{"formula": "Br₃Cu₃Mo₄Te₈", "sg": "R3, no. 146", "xc": "r2SCAN", "formation energy from the elements [eV/atom]": -0.29}
{"formula": "YAP (yttrium orthoaluminate)", "xc": "diffusion Monte Carlo on cohesion (with LDA's fixed nodes)", "atomisation energy per atom calculated with diffusion QMC [eV/atom]": 6.98}
{"formula": "FeMn₂Sb₂", "sg": "Ibam, no. 72", "xc": "r2SCAN", "volume [Å^3/atom]": 20.4}
{"formula": "BHf₅Hg₃", "sg": "P6₃/mcm, no. 193", "xc": "the learned potential PET-MAD, at its own relaxed structure and not DFT's", "mean atomic volume of the MLFF-optimized structure [Å^3/atom]": 19.49, "MLIP formation energy (MLIP-relaxed structures) [eV/atom]": -0.279, "energy relative to competing phases from a machine-learning potential at its own optimized geometries [meV atom⁻¹]": 24}
{"formula": "AsMn₂NaTe", "sg": "P2₁/m, no. 11", "xc": "r2SCAN+rVV10", "volume [Å^3/atom]": 23.9}
{"formula": "Ca₂O₈Zr₃", "sg": "R3̄m, no. 166", "xc": "r2SCAN", "volume [Å^3/atom]": 14.4}
{"formula": "Al₃N₅TiZn", "sg": "R3m, no. 160", "xc": "HSE06", "formation energy from the elements [eV/atom]": -1.27}
{"formula": "ordered Na₀.₅Li₀.₅BaF₃", "sg": "Fm3̄m, no. 225", "xc": "PBEsol, harmonic", "lowest zone-centre optic phonon wavenumber calculated with PBEsol (negative when imaginary) [cm⁻¹]": -105, "ω_max(Γ) (PBEsol, no NAC) [cm⁻¹]": 451, "PBEsol frequency of the softest cell-doubling mode (negative values denote imaginary modes) [cm⁻¹]": -87, "GGA-PBEsol frequency of the leading phonon instability (negative, 0 if absent) [cm⁻¹]": -105, "maximum phonon frequency (PBEsol) [cm⁻¹]": 507, "octahedral tilt mode frequency (PBEsol, negative if imaginary) [cm⁻¹]": -105}
{"formula": "B₂CaCo₂", "sg": "I4/mmm, no. 139", "xc": "r2SCAN", "bulk modulus [GPa]": 112}
{"formula": "F₄NiTl₂", "sg": "I4/mmm, no. 139", "xc": "HSE06", "computed minimum vertical gap between the valence and conduction bands [eV]": 4.54}
{"formula": "Mn2PI", "sg": "P-3m1", "xc": "HSE06", "electronic band gap at the HSE06 level [eV]": 1.33}
{"formula": "P₂Se₆Sr₂", "sg": "P2₁/c, no. 14", "xc": "r2SCAN+rVV10", "D_calc [g cm⁻³]": 4.43, "E_compound − E_competing phases [meV atom⁻¹]": -154, "atomization energy per atom [eV/atom]": 3.86}